Calculated properties

compound; symmetry; case; functional; remark; result
SiSn; P63/mmc, No. 194; -; WC; -; theoretical E_gap 0.00 eV
Al2C3Zr5; R-3m, No. 166; -; r2SCAN; -; "a-axis lattice constant 3.329 Å; c-axis lattice parameter 51.75 Å"
Hf4Si4P2ICl; I4mm; -; PET-OMat-S (machine-learned potential); -; "modulus of rigidity (Hill average) 66.86 GPa; VRH Young's modulus 164.7 GPa; maximum zone-centre vibrational frequency of the computational cell 348.0 1/cm; energy relative to the composition-weighted average of Hf2Si2PI and Hf2Si2PCl in their P4mm forms 23.23 meV per atom"
GaInN2; -; thin film exposing the (11-20) face, thickness ≈ 8 Å, indices referred to the ordered cell, Y substituted for the outermost In; HSE06@PBE; -; valence band maximum below the vacuum level 4.42 eV
AsBGa2Sb2; Imm2, No. 44; (100) facet, 7.9 Å thick film; PBEsol; -; "⟨dNN⟩ 2.270 Å; slab thickness between the outermost nuclei 6.602 Å; shortest interatomic contact 2.044 Å"
AlAsB2P2; P3m1, No. 156; (11-20) facet, 7.0 Å thick film; PBEsol; -; valence band maximum below the vacuum level 5.41 eV
AgAsIP; Pmm2, No. 25; (110) facet, 5.5 Å thick film; PBE+D3(BJ); -; EA 4.38 eV
AlIn4N2Sb3; Cm, No. 8; selenium atom occupying an antimony lattice site (next to 4 In), substitution level 1/9; PBE; -; ΔE_sub -1.33 eV
GeN4Si2; P21/m, No. 11; (010) facet, 7.4 Å thick film; PBEsol; -; surface energy per unit area 2.62 J/m²
As2MgSn; R3m, No. 160; (11-20) facet, 8.7 Å thick film; vdW-DF-cx; -; valence band maximum below the vacuum level 5.19 eV
Sc3YIn2Al3N9; P31m; -; PBEsol; -; E_f -1.23 eV per atom
Ti2NbN3; I4/mmm; Sn substituting for Nb, 1 in 5; LDA; doubtful: it includes the strain energy of another functional's geometry; ΔE_sub 5.72 eV